Computed values

crystal & symmetry & case & method & work function [eV] \\
\hline
MgIr4 & - & (110) surface slab, ~13 Å slab cut parallel to {210} of the cubic parent structure, with Ru occupying the outermost Ir sites & hybrid DFT (HSE06) & 4.7 \\
Ta3Al2 (100) surface & P4/mbm & film thickness 13.8 Å & WC & 4.4 \\
IrPdGe2 (010) surface & Pmn21 & film thickness 11.1 Å & DFT (r2SCAN) & 4.7 \\
Y4PdZn2Al & - & (10-10) surface slab, ~7 Å thick ({211} of the parent cubic lattice) & hybrid DFT (HSE06) & 3.2 \\